| compound | case | functional | remark | log₁₀ of the reaction probability per gas-surface collision at 300 °C, without blocking by the layer |
|---|---|---|---|---|
| HCOOH* dissociation to CHOH* and O* on Rh(211) with 1.7 preadsorbed methylcyclopentadienyl groups per nm² | slab cell with a surface area of 1.78 nm² | harmonic transition-state theory on RPBE//rev-vdW-DF2 | the layer has a lower arrangement that the search missed; any barrier to entering the layer is left out | -11.3 |
| reaction Ru(cymene)(tmm)* → Ru(cyclo[C(CH(CH3)2)CHCHC(CH2)CHCH])(tmm)* + H* on Ru(0001) precovered with 7.5 O per nm² | 1.59 nm² cell, cymene: p-cymene, tmm: trimethylenemethane | harmonic transition-state theory on optB88-vdW//rev-vdW-DF2 | the same calculation in rev-vdW-DF2 missed its lab check on clean surfaces' barriers; the barrier may be too high, as the path starts above the reactants' lowest state; any barrier to entering the layer is left out; may be too fast, as any rise to the separated fragments isn't counted | 0.0 |
| dissociation of adsorbed (CH₃)₂NNH₂ into adsorbed CH₃N(CH₂)NH₂ and H on CO-precovered Mo(110) (10.7 CO per nm²) | slab cell with a surface area of 1.12 nm² | harmonic transition-state theory on RPBE//rev-vdW-DF2 | the barrier may be too high, as the path starts above the reactants' lowest state; any barrier to entering the layer is left out; may be too fast, as any rise to the separated fragments isn't counted; further bonds break past the saddle | -24.6 |
| CH₃OH* → CH₂OH* + H* on Ir(211) precovered with 12.8 F/nm² | slab cell with a surface area of 1.09 nm² | harmonic transition-state theory on optB88-vdW//rev-vdW-DF2 | the same calculation in rev-vdW-DF2 missed its lab check on clean surfaces' barriers; any barrier to entering the layer is left out | 0.0 |